Calculated properties

Q: What does r²SCAN on r²SCAN+rVV10 geometries give for a surface Hf atom (bonded to 5 O and N, and to O of the adsorbate; 1.2 Å below the adsorbate-free surface's top heavy atom) beside intact adsorbed H2O on HfO2(001) (monoclinic, aminated, 3.8 bridging NH2 + 3.8 bridging OH per nm²) (coverage = 0.95/nm2) (remark: the surface is metastable, as it has a lower form; at best metastable, as a reacted form is lower)?
A: The Bader charge of Hf (ground state) is 2.61 e and the Bader charge of Hf (with the core hole, counting its charge) is 2.75 e.